Calculations on Ti5Si3O (P63/mcm) with r²SCAN yield a formation energy of -1.31 eV per atom.
With r²SCAN, we obtain for NaAg2F6 (P1) a formation energy of -1.62 eV per atom.
Calculations on RbLuHfO4 (P2_1/m) with HSE yield a formation energy of -3.16 eV per atom.
With r²SCAN, we obtain for Ir3Te6I2 (R-3) a formation energy of -0.10 eV per atom.
With r2SCAN+rVV10, we obtain for antiperovskite Cr3PtN (spin polarisation off) a formation energy of -0.22 eV per atom.
With r²SCAN, we obtain for TaCo2Be (Fm-3m) a formation energy of -0.23 eV per atom.
With r2SCAN+rVV10, we obtain for Na2Mg(CO3)2 (R-3) a formation energy of -2.08 eV per atom.
With r2SCAN+rVV10, we obtain for Zr2N2Te (I4/mmm) a formation energy of -1.63 eV per atom.
Calculations on Cu4O5 (C2/c) with r²SCAN yield a formation energy of -0.61 eV per atom.
With r²SCAN, we obtain for ThFe2Zn2 (I4/mmm) a formation energy of 0.03 eV per atom.
With r²SCAN, we obtain for RbRaBr3 (Pnma) a formation energy of -2.27 eV per atom.
With r2SCAN+rVV10, we obtain for CsTcCl5 (C2/m) a formation energy of -1.43 eV per atom.
With r2SCAN+rVV10, we obtain for NbOsSb (F-43m) a formation energy of -0.37 eV per atom.
With HSE, we obtain for NaAgF3 (Cc) a formation energy of -1.84 eV per atom.
Calculations on CsNaTe2 (I4/mcm) with r2SCAN+rVV10 yield a formation energy of -0.85 eV per atom.
Calculations on KTi4CO4 (R-3m) with r²SCAN yield a formation energy of -2.32 eV per atom.
With r²SCAN, we obtain for CsCaAlF6 (F-43m) a formation energy of -3.77 eV per atom.
With r²SCAN, we obtain for Ba3GeSi2O9 (Cm) a formation energy of -2.96 eV per atom.
With r²SCAN, we obtain for NbAl2 (I41/amd) a formation energy of -0.41 eV per atom.
With r2SCAN+rVV10, we obtain for Cd3MnTe4 (Pmm2) a formation energy of -0.52 eV per atom.
With r²SCAN, we obtain for LaPdSn2 (Cmcm) a formation energy of -0.85 eV per atom.
With r²SCAN, we obtain for alpha-BiFeO3 a formation energy of -1.48 eV per atom.
Calculations on TlSe-type In0.5Ga0.5Te with GGA-PBE yield a formation energy of -0.30 eV per atom.
Calculations on Sr2SiSe4 (P21/c) with HSEsol yield a formation energy of -1.52 eV per atom.